Simulation summary

1. magnesium iridium antimonide (Mg2IrSb) (P6_3/mmc, No. 194): r2SCAN meta-GGA N_5d(EF) of Ir in states/(eV·Ir atom) 0.24, N_5s(EF) of Sb in states/(eV·Sb atom) 0.018, N_5p(EF) of Sb in states/(eV·Sb atom) 0.30
2. rhodium platinum antimonide (Rh2PtSb) (Immm, No. 71): r2SCAN meta-GGA N_4d(EF) of Rh in states/(eV·Rh atom) 1.41, N_5d(EF) of Pt in states/(eV·Pt atom) 1.17, N_5s(EF) of Sb in states/(eV·Sb atom) 0.027, N_5p(EF) of Sb in states/(eV·Sb atom) 0.19